First-principles data

When a Zn atom (bonded to 4 O; to 5 O without the defect; 3.88 Å from the defect) at interstitial H (charge -1; as a hydroxyl; nearest metals Zn at 2.3 Å, Zn at 2.3 Å, Zn at 2.6 Å, In at 2.6 Å and In at 2.6 Å) in amorphous indium zinc oxide with an atomic In:Zn ratio of 1:5 is calculated with LAK on r2SCAN geometries (remark: such values missed their lab check; a learned potential made the glass; metals trap two of the electrons, and in HSE06 such forms are almost never as stable as charge +1), the ⁶⁷Zn quadrupole coupling constant (C_Q) is -21.1 MHz. When a Zn atom (bonded to 4 O at 2.00 to 2.19 Å) in amorphous In-Ga-Zn-O (In:Ga:Zn = 1:3:6) (defect-free, quenched sample 5) is calculated with r2SCAN with semicore states (remark: such values missed their lab check; a learned potential made the glass), the ⁶⁷Zn quadrupole coupling constant (C_Q) is 20.5 MHz.